First-principles data

We ran r2SCAN on Ta4Cu3 in #191 and found that its partial DOS of Ta 5d states at EF per eV and Ta atom is 0.84 and its partial DOS of Cu 3d states at EF per eV and Cu atom is 0.19.

When Al2C in P-3m1 is calculated with r2SCAN, the partial DOS of Al 3p states at EF per eV and Al atom is 0.098 and the partial DOS of C 2p states at EF per eV and C atom is 0.14.

We ran r2SCAN on Hf3Al2N in #213 and found that its partial DOS of Hf 5d states at EF per eV and Hf atom is 0.91, its partial DOS of Al 3p states at EF per eV and Al atom is 0.18 and its partial DOS of N 2p states at EF per eV and N atom is 0.096.

We ran r2SCAN on Ta7Ir6B8 in #175 and found that its partial DOS of Ta 5d states at EF per eV and Ta atom is 0.47, its partial DOS of Ir 5d states at EF per eV and Ir atom is 0.44 and its partial DOS of B 2p states at EF per eV and B atom is 0.092.

We ran r2SCAN on MoCrAl in #107 and found that its partial DOS of Mo 4d states at EF per eV and Mo atom is 0.28, its partial DOS of Cr 3d states at EF per eV and Cr atom is 0.34 and its partial DOS of Al 3p states at EF per eV and Al atom is 0.048.

When BaNp2S4 in #63 is calculated with r2SCAN+rVV10, the partial DOS of Ba 5d states at EF per eV and Ba atom is 0.012, the partial DOS of Np 6d states at EF per eV and Np atom is 0.016, the partial DOS of Np 5f states at EF per eV and Np atom is 0.18 and the partial DOS of S 3p states at EF per eV and S atom is 0.020.

We ran r2SCAN+rVV10 on Y6GeSi2Te3 in #12 and found that its partial DOS of Y 4d states at EF per eV and Y atom is 0.13, its partial DOS of Ge 4s states at EF per eV and Ge atom is 0.00, its partial DOS of Ge 4p states at EF per eV and Ge atom is 0.12, its partial DOS of Si 3p states at EF per eV and Si atom is 0.12, its partial DOS of Te 5s states at EF per eV and Te atom is 0.00 and its partial DOS of Te 5p states at EF per eV and Te atom is 0.055.

When Sc2Zn3Ge in #25 is calculated with r2SCAN, the partial DOS of Sc 3d states at EF per eV and Sc atom is 1.21, the partial DOS of Zn 3d states at EF per eV and Zn atom is 0.018, the partial DOS of Ge 4s states at EF per eV and Ge atom is 0.011 and the partial DOS of Ge 4p states at EF per eV and Ge atom is 0.19.

We ran r2SCAN on Ca12Au5N2 in C2/m and found that its partial DOS of Ca 3d states at EF per eV and Ca atom is 0.27, its partial DOS of Au 5d states at EF per eV and Au atom is 0.016 and its partial DOS of N 2p states at EF per eV and N atom is 0.12.

We ran r2SCAN+rVV10 on La3RhNTe in #11 and found that its partial DOS of La 5d states at EF per eV and La atom is 0.64, its partial DOS of La 4f states at EF per eV and La atom is 0.043, its partial DOS of Rh 4d states at EF per eV and Rh atom is 0.097, its partial DOS of N 2p states at EF per eV and N atom is 0.077, its partial DOS of Te 5s states at EF per eV and Te atom is 0.009 and its partial DOS of Te 5p states at EF per eV and Te atom is 0.11.

When Ti6MoBi2 in #189 is calculated with r2SCAN, the partial DOS of Ti 3d states at EF per eV and Ti atom is 0.94, the partial DOS of Mo 4d states at EF per eV and Mo atom is 0.37, the partial DOS of Bi 6s states at EF per eV and Bi atom is 0.004 and the partial DOS of Bi 6p states at EF per eV and Bi atom is 0.086.

When LuU4O4S5 in #139 is calculated with r2SCAN, the partial DOS of Lu 5d states at EF per eV and Lu atom is 0.15, the partial DOS of Lu 4f states at EF per eV and Lu atom is 0.00, the partial DOS of U 6d states at EF per eV and U atom is 0.056, the partial DOS of U 5f states at EF per eV and U atom is 0.93, the partial DOS of O 2p states at EF per eV and O atom is 0.027 and the partial DOS of S 3p states at EF per eV and S atom is 0.032.

We ran r2SCAN on Ba2Mg5In5 in #47 and found that its partial DOS of Ba 5d states at EF per eV and Ba atom is 0.65, its partial DOS of In 5s states at EF per eV and In atom is 0.079 and its partial DOS of In 5p states at EF per eV and In atom is 0.47.

We ran r2SCAN on Mg8Ir2Bi in #8 and found that its partial DOS of Ir 5d states at EF per eV and Ir atom is 0.35, its partial DOS of Bi 6s states at EF per eV and Bi atom is 0.024 and its partial DOS of Bi 6p states at EF per eV and Bi atom is 0.30.

When Y6InP2S3 in #12 is calculated with r2SCAN, the partial DOS of Y 4d states at EF per eV and Y atom is 0.41, the partial DOS of In 5s states at EF per eV and In atom is 0.005, the partial DOS of In 5p states at EF per eV and In atom is 0.44, the partial DOS of P 3p states at EF per eV and P atom is 0.069 and the partial DOS of S 3p states at EF per eV and S atom is 0.063.

We ran r2SCAN on Ba2Au5Zn5 in #47 and found that its partial DOS of Ba 5d states at EF per eV and Ba atom is 0.88, its partial DOS of Au 5d states at EF per eV and Au atom is 0.087 and its partial DOS of Zn 3d states at EF per eV and Zn atom is 0.008.

We ran r2SCAN on Y3NS2 in #71 and found that its partial DOS of Y 4d states at EF per eV and Y atom is 0.55, its partial DOS of N 2p states at EF per eV and N atom is 0.069 and its partial DOS of S 3p states at EF per eV and S atom is 0.070.

When Li3Ba2HgSb4 in #115 is calculated with r2SCAN+rVV10, the partial DOS of Ba 5d states at EF per eV and Ba atom is 0.035, the partial DOS of Hg 5d states at EF per eV and Hg atom is 0.001, the partial DOS of Sb 5s states at EF per eV and Sb atom is 0.016 and the partial DOS of Sb 5p states at EF per eV and Sb atom is 0.16.

When B2 neptunium arsenide is calculated with r2SCAN, the partial DOS of Np 6d states at EF per eV and Np atom is 0.58, the partial DOS of Np 5f states at EF per eV and Np atom is 0.75, the partial DOS of As 4s states at EF per eV and As atom is 0.029 and the partial DOS of As 4p states at EF per eV and As atom is 0.37.

We ran r2SCAN on Ca3In4Ge2 in P-62m and found that its partial DOS of Ca 3d states at EF per eV and Ca atom is 0.30, its partial DOS of In 5s states at EF per eV and In atom is 0.12, its partial DOS of In 5p states at EF per eV and In atom is 0.29, its partial DOS of Ge 4s states at EF per eV and Ge atom is 0.078 and its partial DOS of Ge 4p states at EF per eV and Ge atom is 0.28.

When MgPd12Ga3 in #123 is calculated with r2SCAN, the partial DOS of Pd 4d states at EF per eV and Pd atom is 0.91, the partial DOS of Ga 4s states at EF per eV and Ga atom is 0.21 and the partial DOS of Ga 4p states at EF per eV and Ga atom is 0.15.

We ran r2SCAN on La2Rh3Ge5 in #72 and found that its partial DOS of La 5d states at EF per eV and La atom is 0.49, its partial DOS of La 4f states at EF per eV and La atom is 0.078, its partial DOS of Rh 4d states at EF per eV and Rh atom is 0.52, its partial DOS of Ge 4s states at EF per eV and Ge atom is 0.036 and its partial DOS of Ge 4p states at EF per eV and Ge atom is 0.30.

When Co2Zn2B in #127 is calculated with r2SCAN, the partial DOS of Co 3d states at EF per eV and Co atom is 0.21, the partial DOS of Zn 3d states at EF per eV and Zn atom is 0.002 and the partial DOS of B 2p states at EF per eV and B atom is 0.013.

We ran r2SCAN+rVV10 on Ba6Ge2ON in Fm-3m and found that its partial DOS of Ba 5d states at EF per eV and Ba atom is 0.35, its partial DOS of Ge 4s states at EF per eV and Ge atom is 0.008, its partial DOS of Ge 4p states at EF per eV and Ge atom is 2.31, its partial DOS of O 2p states at EF per eV and O atom is 0.006 and its partial DOS of N 2p states at EF per eV and N atom is 0.033.